Simulation summary

mBEEF run on NaCaSb (F4̄3m) finished: cell volume per atom = 33.7 Å³ per atom